First-principles data

Compound & Space group & System & Theory & Remark & Result \\
\hline
SiMe4 adsorbed on amorphous Si3N4 with 4.3 NH2 and 4.3 NH per nm² & - & adsorbed without dissociation, 0.86/nm² & ωB97M-V//r²SCAN+rVV10 & not checked against measurements; one small patch, and a learned potential made the glass; the surface is metastable, as it has a lower form & E$_{ads}$ (negative for stable adsorption) -0.52 eV \\
bare tungsten(110) & - & reaction Hf(NMe2)4 → C8H23HfN4* + H* (by C-H scission; Hf(NMe2)4 = tetrakis(dimethylamido)hafnium) at a full inhibitor layer of 1,2-ethanedithiol (bound by ethanedithiol → C2H4* + 2 S* + H2; 2.0 per nm²), less one molecule per cell,, simulation cell cross-section 1.48 nm² & rev-vdW-DF2//r²SCAN+rVV10 & not checked against measurements & ΔE‡ relative to the separated reactants -0.92 eV; energy barrier with respect to the adsorbed state 0.30 eV; transition-state energy difference between the inhibited and uninhibited surfaces (inhibited − uninhibited, each at its best site) 2.12 eV; reaction energy with the products still adsorbed, referenced to the separated reactants -1.24 eV \\
a-SiO$_{2}$ slab with 4.1 surface OH per nm² & - & reaction C6H4N3* + H2 → benzotriazole + H* at a full inhibitor layer of benzotriazole (bound by benzotriazole + OH* → C6H4N3* + H2O; 2.1 per nm²), simulation cell cross-section 1.45 nm² & r²SCAN+rVV10 & this method missed its lab check on layers' densities and losses; one patch of a glass that a learned potential made; the slab has a lower form & energy barrier with respect to the adsorbed state 1.54 eV; ΔE‡ relative to the separated reactants 1.48 eV; reaction energy with the products still adsorbed, referenced to the separated reactants 0.12 eV; E(separated products) − E(separated reactants) 1.02 eV; product desorption energy 0.90 eV \\
S at the fcc Cu Σ9 (114)[1$\bar{1}$0] symmetric tilt GB & - & solute coverage of one atom per 1.08 nm² & RPBE & only its sign in r2SCAN was checked against measurements & Rice-Wang strengthening energy per solute atom (positive = strengthening, negative = embrittling), solute in its most stable site on either fracture surface -1.80 eV \\
4H-SiC & P63mc & Mn on Si's site, on the hexagonal site of Si, net spin 2 μB at charge +1 and 3 μB at charge 0 & DD-r²SCAN & such barriers missed their lab check, and real ones can be far lower & classical h⁺ capture barrier (CCD curve crossing, q$_{initial}$ = 0) 0.68 eV; non-radiative hole-capture barrier by Marcus theory, starting from charge state 0 0.44 eV \\
P21/c monoclinic phase of ZrO$_{2}$ with Ga dopants on 6.25% of cation sites and Ta co-dopants on 6.25% & - & relaxed lattice parameters and positions (zero stress), one Zr$_{28}$Ga$_{2}$Ta$_{2}$O$_{64}$ SQS, no configurational averaging & DFT (PBEsol) & not checked against measurements & tr(ε$_{∞}$)/3 5.32 \\
baddeleyite-type hafnium(IV) oxide & - & N atom occupying an O lattice site complexed with a Si atom occupying a Hf lattice site, charge +2, spin 1/2, on the O site with 3 Hf at a mean 2.08 Å, about C1 symmetry, nucleus: Si with 4 O at 1.71 to 1.78 Å and 1 N at 1.82 Å, part of the defect, 1.82 Å from the atom with the most spin & hybrid DFT (HSE06) & the isotropic part lacks core polarization & ²⁹Si Fermi contact term 25.3 MHz; anisotropic part b of the silicon-29 hyperfine interaction (where A∥ = a + 2b) -0.76 MHz \\
hydroxylated α-Al$_{2}$O$_{3}$(0001) (15.3 bridging OH/nm²) & - & Si atom (in Cl5Si2; bonded to 3 Cl and Si) of the adsorbed product of the step O-H* + Si2Cl6 → O-Si(SiCl3)Cl2* + HCl (SiCl3 = trichlorosilyl), at a coverage of 0.73/nm² & r²SCAN on r²SCAN+rVV10 geometries & the product may have lower forms & ground-state Bader charge of Si 1.80 e; Q$_{Bader}$ of Si (final state, incl. core-hole charge) 1.33 e; change in adsorbate Bader electron population from the ground state to the core-hole state (overestimates electron transfer) 0.15 \\
SiO$_{2}$/4H-SiC(11$\bar{2}$0) interface & - & added C atom (bonded to 1 O at 1.20 Å, 1 C at 1.53 Å and 1 Si at 1.92 Å; 0.8 Å into the amorphous SiO2 from the interface) at interstitial C (charge 0; 0.8 Å into the amorphous SiO2 from the interface) in a stack & hybrid DFT (HSE06) & one small model of the interface; atoms move off their sites & C IAO charge (ground state) 0.10 e \\
O vacancy in the vicinity of the a-InGa$_{3}$Zn$_{2}$O$_{8}$/a-HfO$_{2}$ interface & - & 2.5 Å into the amorphous InGa3Zn2O8 from interface 1, total charge 0, reaction: the O vacancy + H2 → 2 H on its cations & DFT (r2SCAN) & one path at one site in one model; not checked against measurements & activation energy of the forward reaction 1.44 eV; reverse barrier 1.40 eV; reaction energy ΔE$_{r}$ (E$_{FS}$ − E$_{IS}$) 0.05 eV \\
OSG network (SiCOH) of composition Si$_{22}$C$_{22}$O$_{33}$H$_{66}$ with as many CH3 groups as silicon atoms & - & one H2 molecule, bottleneck of one cell, d(center–nearest atom) = 1.28 Å in the unperturbed host, guest–host d$_{min}$ = 2.20 Å for H···H & r²SCAN+rVV10 & not checked against measurements; the glass is a bond-switching model & gas permeation barrier, taken as the maximum insertion energy along the easiest path through the glass with respect to the free gas 0.17 eV; diffusion barrier (highest point on the lowest-barrier path through the glass, relative to the lowest-energy site) 0.27 eV; ZPE correction to the activation energy of permeation 0.08 eV \\
elemental ruthenium (Ru) & - & Pt-vacancy complex, at the energy minimum of the migration path & DFT (PBEsol) & a rival form or path lies close; this method missed its lab check & Ω$_{rel}$ -2.6 Å^3 \\